Simulation summary

## Sr4As2O [P21/m]
r²SCAN+rVV10 results
mh* (4° from c): 0.21 m_e
hole mass along the b-axis: 1.8 m_e
m* of holes at 4° from the normal to (100): 6.5 m_e

## AlPt4Mn3 [I4/mmm]
r2SCAN results
shear modulus of elasticity: 87.8 GPa
Young's modulus: 227 GPa
Poisson ratio: 0.30
mass density: 13.7 g cm⁻³
incompressibility K: 185 GPa
universal elastic anisotropy index: 0.33

## Cu2ScCrO4 [P-3m1]
r²SCAN+U results
NV (300 K): 1e+21 per cm³
separation of the two highest valence bands in the VBM spin channel: 0.00 eV
energy spacing ΔE between the α- and β-spin valence-band tops: 0.08 eV

## HfTiSnC [P63mc]
r2SCAN results
electronic DOS at the Fermi energy: 0.40 per eV per atom

## Rb2CaYbSb2 [P-4m2]
HSE06 results
calculated bandgap: 1.89 eV

## AlSrON [Pca21]
r²SCAN shifted to the HSE06 gap results
refractive index at 589 nm for light polarized along a: 1.95
refractive index n along [010] at λ = 589 nm: 2.03
RI at 589 nm (along c): 1.94

## NiMg2Si [P63/mmc]
r2SCAN results
unscreened free-carrier plasma energy ħω_p: 4.93 eV
lowest principal unscreened plasma frequency: 3.21 eV
energy of the lowest-lying plasmon: 15.55 eV
solar absorptivity of the opaque material: 47 %
luminous transmittance of a 10 nm thick film: 24 %
hyperbolic bandwidth: 0.23 eV

## TlCuAsSe3 [P21/m]
r²SCAN+rVV10 results
calculated bandgap: 0.00 eV

## Zn11AuCa [C2/m]
r2SCAN results
absorptive part of the interband relative permittivity at 0.5 eV: 132
absorptive part of the interband relative permittivity at 0.75 eV: 73
absorptive part of the interband relative permittivity at 1 eV: 49
absorptive part of the interband relative permittivity at 1.25 eV: 33
absorptive part of the interband relative permittivity at 1.5 eV: 28
absorptive part of the interband relative permittivity at 2 eV: 24

## LaNiZn11 [C2/m]
r2SCAN results
Ni quadrupolar coupling constant CQ (absolute value): 5.19 MHz
maximum nickel nuclear quadrupole resonance (NQR) frequency: 2.94 MHz

## FeCoSe2 [P-4m2]
r²SCAN+rVV10 results
Bader volume averaged over Co sites: 12.9 Å3
Bader volume averaged over Fe sites: 12.1 Å3
Bader volume averaged over Se sites: 28.0 Å3

## LaCoNi4 [Cmmm]
r2SCAN results
relative change in magnetic moment per unit volumetric strain, (dM/M)/(dV/V): 1.13
incompressibility K: 134 GPa